Computed values

| Compound | Space group | System | Functional | Remark | Result |
|---|---|---|---|---|---|
| KLaFeTaO₆ | No. 99 | N_O defect (site 1 of 4), with 16.7% nitrogen | r2SCAN | not the ground state | electronic DOS in a window of about ±0.4 eV centered on the Fermi energy 0.142 states/eV per atom; spin polarization P close to the Fermi level 23.88 %; net spin magnetic moment per cell 3.851 μB; maximum site-projected spin moment 3.057 μB |
| hexagonal tantalum diboride | - | - | PBEsol | - | electronic DOS in a window of about ±0.4 eV centered on the Fermi energy 0.308 states/eV per atom |